Computed values

Zn4Sn2SiGeN8 in P1 by PBE => average volume per atom 12 Å³ per atom
Si3GeSn2(100) surface in Imm2, orthorhombic, 8.2 Å thick hydrogen-passivated film by PET-OMat-S (machine-learned potential) => surface energy referenced to the bulk and molecular H2 0.154 J m⁻²
ordered Ga0.5Al0.125In0.375Sb in R3m, rhombohedral by SevenNet-l3i5 (machine-learned potential) => E_form -0.1 eV atom⁻¹
Li2ClF in P4/mmm, tetragonal by PBE => D_calc 2.149 g/cc, average distance from each atom to its closest neighbor 2.320 Å, mean F–neighbor distance (6 nearest neighbors) 2.364 Å, mean Cl–neighbor distance (6 nearest neighbors) 2.364 Å